DFT results

Task: estimate the scalar-relativistic r2SCAN result for the gallium–rubidium neutral-atom pair in isolation (lowest state identified, spin-unrestricted SCF).
Answer: spin-squared expectation value ⟨S²⟩ at 1.2 Å 2.01, spin-squared expectation value ⟨S²⟩ at 1.3 Å 2.01, spin-squared expectation value ⟨S²⟩ at 1.4 Å 2.01, spin-squared expectation value ⟨S²⟩ at 1.5 Å 2.01, spin-squared expectation value ⟨S²⟩ at 1.6 Å 2.01 and spin-squared expectation value ⟨S²⟩ at 1.8 Å 2.01

Task: estimate the scalar-relativistic r2SCAN result for the niobium–ruthenium neutral-atom pair in isolation (lowest state identified, spin-unrestricted SCF).
Answer: spin-squared expectation value ⟨S²⟩ at 1.3 Å 0.76, spin-squared expectation value ⟨S²⟩ at 1.4 Å 0.77, spin-squared expectation value ⟨S²⟩ at 1.5 Å 0.76, spin-squared expectation value ⟨S²⟩ at 1.6 Å 0.99, spin-squared expectation value ⟨S²⟩ at 1.8 Å 0.87 and spin-squared expectation value ⟨S²⟩ at 2 Å 1.24

Q: What does scalar-relativistic r2SCAN give for the vanadium–technetium neutral-atom pair in isolation (lowest state identified, spin-unrestricted SCF)?
A: The spin-squared expectation value ⟨S²⟩ at 0.6 Å is 2.01, the spin-squared expectation value ⟨S²⟩ at 0.7 Å is 0.00, the spin-squared expectation value ⟨S²⟩ at 0.8 Å is 0.00, the spin-squared expectation value ⟨S²⟩ at 0.9 Å is 0.00, the spin-squared expectation value ⟨S²⟩ at 1 Å is 0.00 and the spin-squared expectation value ⟨S²⟩ at 1.1 Å is 0.00.

Q: What does scalar-relativistic r2SCAN give for an isolated pair of neutral B and Ge atoms (lowest electronic state found, spin-unrestricted)?
A: The spin-squared expectation value ⟨S²⟩ at 0.8 Å is 0.76, the spin-squared expectation value ⟨S²⟩ at 0.9 Å is 0.76, the spin-squared expectation value ⟨S²⟩ at 1 Å is 0.76, the spin-squared expectation value ⟨S²⟩ at 1.1 Å is 0.76, the spin-squared expectation value ⟨S²⟩ at 1.2 Å is 0.76 and the spin-squared expectation value ⟨S²⟩ at 1.3 Å is 0.85.

Task: estimate the scalar-relativistic r2SCAN result for the manganese–yttrium neutral-atom pair in isolation (lowest state identified, spin-unrestricted SCF).
Answer: spin-squared expectation value ⟨S²⟩ at 0.25 Å 2.01, spin-squared expectation value ⟨S²⟩ at 0.3 Å 6.01, spin-squared expectation value ⟨S²⟩ at 0.35 Å 6.01, spin-squared expectation value ⟨S²⟩ at 0.4 Å 6.01, spin-squared expectation value ⟨S²⟩ at 0.45 Å 1.01 and spin-squared expectation value ⟨S²⟩ at 0.5 Å 2.01

Q: What does scalar-relativistic r2SCAN give for the zinc–technetium neutral-atom pair in isolation (lowest state identified, spin-unrestricted SCF)?
A: The spin-squared expectation value ⟨S²⟩ at 0.7 Å is 0.76, the spin-squared expectation value ⟨S²⟩ at 0.8 Å is 0.76, the spin-squared expectation value ⟨S²⟩ at 0.9 Å is 0.76, the spin-squared expectation value ⟨S²⟩ at 1 Å is 0.76, the spin-squared expectation value ⟨S²⟩ at 1.1 Å is 0.76 and the spin-squared expectation value ⟨S²⟩ at 1.2 Å is 0.76.

Task: estimate the scalar-relativistic r2SCAN result for an isolated pair of neutral O and Cr atoms (lowest electronic state found, spin-unrestricted).
Answer: spin-squared expectation value ⟨S²⟩ at 0.125 Å 2.00, spin-squared expectation value ⟨S²⟩ at 0.15 Å 2.00, spin-squared expectation value ⟨S²⟩ at 0.2 Å 0.00, spin-squared expectation value ⟨S²⟩ at 0.25 Å 0.00, spin-squared expectation value ⟨S²⟩ at 0.3 Å 0.00 and spin-squared expectation value ⟨S²⟩ at 0.35 Å 0.00

Q: What does scalar-relativistic r2SCAN give for the ruthenium–antimony neutral-atom pair in isolation (lowest state identified, spin-unrestricted SCF)?
A: The spin-squared expectation value ⟨S²⟩ at 0.35 Å is 0.77, the spin-squared expectation value ⟨S²⟩ at 0.4 Å is 3.78, the spin-squared expectation value ⟨S²⟩ at 0.45 Å is 3.77, the spin-squared expectation value ⟨S²⟩ at 0.5 Å is 8.76, the spin-squared expectation value ⟨S²⟩ at 0.6 Å is 3.76 and the spin-squared expectation value ⟨S²⟩ at 0.7 Å is 0.76.